{"formula": "Sr3P6O6N8", "sg": "P-3", "case": "N on O's site, in equilibrium with the phases into which the crystal would decompose", "xc": "r2SCAN with HSE06 band edges", "ΔH_f (E_F = E_VBM + E_g/2) [eV]": 0.85}
{"formula": "Ca6HfO8", "sg": "Fm-3m", "case": "Hf on Ca's site, in the growth that favours it most", "xc": "r2SCAN with HSE06 band edges", "ΔH_f (E_F = E_VBM + E_g/2) [eV]": -1.77}
{"formula": "Ba2Ga6O11", "sg": "Pnnm", "case": "interstitial Ga, in the growth that favours it most", "xc": "r2SCAN with HSE06 band edges", "ΔH_f (E_F = E_VBM + E_g/2) [eV]": 0.27}
{"formula": "parawollastonite (CaSiO3)", "case": "Ca self-interstitial (Ca_i), at the allowed chemical potentials that minimize its formation energy", "xc": "r2SCAN with HSE06 band edges", "remark": "further charges may be stable", "ΔH_f (E_F = E_VBM + E_g/2) [eV]": 0.51}
{"formula": "delafossite AgAlO2", "sg": "R-3m, No. 166", "case": "Fe replacing Al (Fe_Al), reservoirs: phases into which the host would decompose", "xc": "r2SCAN with HSE06 band edges", "ΔH_f (E_F = E_VBM + E_g/2) [eV]": 0.40}
{"formula": "Ba2ZnGe2O7", "sg": "P-421m", "case": "Ge on Zn's site, in the growth that favours it most", "xc": "r2SCAN with HSE06 band edges", "remark": "further charges may be stable", "ΔH_f (E_F = E_VBM + E_g/2) [eV]": -0.71}
{"formula": "alpha-quartz SiO2", "sg": "P3_221, No. 154", "case": "Ga replacing Si (Ga_Si), at the allowed chemical potentials that minimize its formation energy", "xc": "r2SCAN with HSE06 band edges", "remark": "further charges may be stable", "ΔH_f (E_F = E_VBM + E_g/2) [eV]": 0.69}
{"formula": "wolframite-type ZnWO4", "case": "Cl replacing O (Cl_O), Wyckoff site 4g, x = 0.24, y = 0.12, z = 0.6, growth conditions minimizing the defect's E_form", "xc": "r2SCAN with HSE06 band edges", "ΔH_f (E_F = E_VBM + E_g/2) [eV]": 0.84}
{"formula": "BaSm2PtO5", "sg": "P4/mbm, No. 127", "case": "K replacing Ba (K_Ba), at the allowed chemical potentials that minimize its formation energy", "xc": "r2SCAN with HSE06 band edges", "remark": "further charges may be stable", "ΔH_f (E_F = E_VBM + E_g/2) [eV]": -0.72}
{"formula": "ordered Mg0.25Cd0.75Te", "sg": "I-42m, No. 121", "case": "Cd self-interstitial (Cd_i), at the allowed chemical potentials that minimize its formation energy", "xc": "r2SCAN+rVV10 with HSE06 band edges", "remark": "further charges may be stable", "ΔH_f (E_F = E_VBM + E_g/2) [eV]": 1.00}
{"formula": "Ag2GeO3", "sg": "P2_12_12_1, No. 19", "case": "Al replacing Ge (Al_Ge), reservoirs: phases into which the host would decompose", "xc": "r2SCAN with HSE06 band edges", "remark": "further charges may be stable", "ΔH_f (E_F = E_VBM + E_g/2) [eV]": 1.02}
{"formula": "Pb2ZrTiO6", "sg": "R3m", "case": "W on Ti's site, in the growth that favours it most", "xc": "r2SCAN with HSE06 band edges", "ΔH_f (E_F = E_VBM + E_g/2) [eV]": -0.60}